4H-SiC(0001) slab whose top Si atoms each carry one OH, reaction O-H* + WF6 → O-WF5* + HF (first ligand exchange), A = 0.98 nm² per surface cell by HSE06-D3(BJ)//r²SCAN+rVV10 (remark: not checked against measurements; on the hexagonally stacked one of this polytype's two terraces) → reaction energy from separated reactants to separated products -0.05 eV, reaction energy from separated reactants to adsorbed products, before desorption -0.26 eV, ΔE_des of the gaseous product 0.21 eV
O elimination from cyclo[CH(O)CHCHCHCHCH]* to give C6H6* and O* on the (100) facet of Ir by RPBE//rev-vdW-DF2 (remark: not checked against measurements) → reaction energy with each species adsorbed separately -1.25 eV
reaction AlH(CH3)2I* + Cu* → AlH(CH3)I* + Cu(CH3)* on Al/Cu-terminated η2-CuAl(001) (axes b < c < a) by RPBE//rev-vdW-DF2 (remark: this method puts whole depositions too far uphill) → reaction energy with each species adsorbed separately -0.41 eV
amorphous Al2O3 (7.2 F nm⁻²), ligand transfer F* + HCOOH → HCOO* + HF, which hands HCOO to a top Al atom (originally bonded to 2 O and 2 F), surface area of 1.11 nm² per cell by ωB97M-V//r²SCAN+rVV10 (remark: not checked against measurements; one patch of a glass that a learned potential made; the ligand ends on another atom; the surface is metastable, as it has a lower form) → reaction energy from the most stable bound state found to the separated products 1.16 eV
SiCl2* → SiCl* + Cl* on the Mo/Si-terminated (110) surface of tetragonal MoSi2 by r²SCAN+rVV10//rev-vdW-DF2 (remark: not checked against measurements) → reaction energy with each species adsorbed separately -0.27 eV
clean strained-Si (001) surface (2×1, −1.5% in-plane strain), reaction Sb (adatom) + Si (top layer) → Sb (top layer) + Si (adatom) (an adatom's exchange into the top layer), A = 2.29 nm² per surface cell by rev-vdW-DF2//r²SCAN+rVV10 (remark: not checked against measurements) → reaction energy ΔE -0.28 eV
otherwise hydrogen-terminated Ge(001) 2x1 surface, reaction H* + Cl* → HCl(g) (recombinative desorption) at neighbouring atoms of two dimers in one row (Ge-H and Sn-Cl), A = 2.56 nm² per surface cell by HSE06-D3(BJ)//r²SCAN+rVV10 (remark: not checked against measurements) → ΔE_rxn (separated products) 2.13 eV
conversion of adsorbed Al(CH3)2Cl2 and adsorbed NiCl into adsorbed Al(CH3)Cl2 and adsorbed Ni(CH3)Cl on Al-terminated NiAl(100) by optB88-vdW//rev-vdW-DF2 (remark: this method puts whole depositions too far uphill) → reaction energy with each species adsorbed separately -0.80 eV
SiICH3* dissociation into SiCH3* and I* on the Si-terminated C49-TiSi2(021) surface (a < c < b) by RPBE//rev-vdW-DF2 (remark: not checked against measurements) → reaction energy with each species adsorbed separately -0.64 eV
surface step Al(C2H5)I2* → AlI2* + C2H5* on Al-terminated ZrAl3(110) with the D0₂₃ structure by optB88-vdW//rev-vdW-DF2 (remark: this method puts whole depositions too far uphill) → reaction energy with each species adsorbed separately 0.12 eV
the reaction CH2CHCHCH2* → CH2CHCCH2* + H* on Rh(211) precovered with 5.6 O per nm², 1.07 nm² cell by rev-vdW-DF2 (remark: not checked against measurements; the layer rearranges into a higher form than its reference, and a lower one may exist; the search may have missed a lower arrangement of the layer) → reaction energy with each species adsorbed separately 0.53 eV
hydroxylated ZnO (wurtzite) (0001), 5.6 bridging OH/nm^2, reaction O-H* + Hf(NMe2)4 → O-Hf(NMe2)3* + HNMe2 (first ligand exchange), A = 1.08 nm² per surface cell by RPBE//r²SCAN+rVV10 (remark: not checked against measurements; the polar slab has an unscreened field) → energy of the separated products relative to the separated reactants, at the best site found -0.70 eV
reaction Si(CH3)(N(CH3)2)* → SiN(CH3)2* + CH3* on W(110) by r²SCAN+rVV10//rev-vdW-DF2 (remark: not checked against measurements) → reaction energy with each species adsorbed separately -0.34 eV
H transfer to the surface (SiH3Cl* → SiH2Cl* + H*) on the Si-terminated Mo3Si(110) slab with a preadsorbed I layer of 5.9 atoms nm⁻², in-plane cell area 1.35 nm² by r²SCAN+rVV10//rev-vdW-DF2 (remark: not checked against measurements) → reaction energy with each species adsorbed separately 0.60 eV
the reaction CH3O* → HCHO* + H* on Al/Ru-terminated RuAl(110) by r²SCAN+rVV10//rev-vdW-DF2 (remark: not checked against measurements; the slab's lower magnetic state isn't used) → reaction energy with each species adsorbed separately -0.39 eV
reaction Si2H6* → 2 SiH3* on Ni-terminated δ-Ni2Si(100) (axes b < a < c) precovered with 2.9 CH2CHCH2 per nm², in-plane cell area 1.05 nm² by optB88-vdW//rev-vdW-DF2 (remark: not checked against measurements; the layer rearranges into a higher form than its reference, and a lower one may exist; it may split as it lands) → reaction energy with each species adsorbed separately -0.60 eV
reaction TaCp(CO)2* → TaCp(CO)* + CO* on N-terminated ε-TaN(10-11) by r²SCAN+rVV10//rev-vdW-DF2 (remark: this method puts whole depositions too far uphill; a pose with a barely broken bond is lower) → reaction energy with each species adsorbed separately -0.52 eV
the reaction N2O* → N2* + O* on Ru(0001) precovered with 1.9 (MeCp) per nm², 1.59 nm² cell by RPBE//rev-vdW-DF2 (remark: not checked against measurements) → reaction energy with each species adsorbed separately -2.90 eV
CH2CHCH* dissociation to CHCHCH* + H* at the (111) surface of platinum by rev-vdW-DF2 (remark: not checked against measurements) → reaction energy with each species adsorbed separately 0.14 eV
the reaction Ti(CH3CH(CH3)O)* → Ti* + CH3CH(CH3)O* on Si/Ti-terminated Ti5Si3(0001) by RPBE//rev-vdW-DF2 (remark: this method puts whole depositions too far uphill; the program warned about an electronic state) → reaction energy with each species adsorbed separately -0.13 eV
Si0.5Ge0.5(100)-(2×1) with one H per dimer atom, etch step F2(g) → F (on a further Si) + F (on its neighbour Si), with the surface's Si-Si and Ge-Si parted (the first reaction of F2 near the Ge-Si back bond of (*Si)2(*SiH)GeH), near the site: one Si atom starts bonded to Si at 2.36, Si at 2.36, Si at 2.39, Ge at 2.41 Å, 1.22 nm² cell by rev-vdW-DF2//r²SCAN+rVV10 (remark: not checked against measurements; its electronic state is in doubt; one random arrangement of the alloy) → reaction energy referenced to the separated reactants -5.14 eV
hydroxylated hexagonal-phase La2O3 (0001) (OH coverage = 10.0 nm⁻²), reaction OH* + H2O2 → OOH* + H2O (surface group's replacement), A = 1.20 nm² per surface cell by rev-vdW-DF2//r²SCAN+rVV10 (remark: not checked against measurements; the product isn't quite the equation's) → reaction energy from separated reactants to separated products -0.37 eV, reaction energy from separated reactants to adsorbed products, before desorption -0.75 eV, ΔE_des of the gaseous product 0.38 eV
Ge(100) 2×1 with both atoms of every dimer bearing one I, etch step (*Ge)2(*GeI)GeI + Br(g) → (*Ge)2GeIBr + *GeI• (Br• breaking the Ge-Ge dimer bond), surface area of 1.28 nm² per cell by HSE06-D3(BJ)//r²SCAN+rVV10 (remark: not checked against measurements; a ligand bridges two atoms, which the equation doesn't show; its electronic state is in doubt; without the halogen atom's spin-orbit coupling) → reaction energy referenced to the separated reactants -0.45 eV
decomposition of adsorbed SiF3CH3 to adsorbed CH3 and adsorbed SiF3 on Co/Si-terminated CoSi2(110) by RPBE//rev-vdW-DF2 (remark: not checked against measurements) → reaction energy with each species adsorbed separately 0.07 eV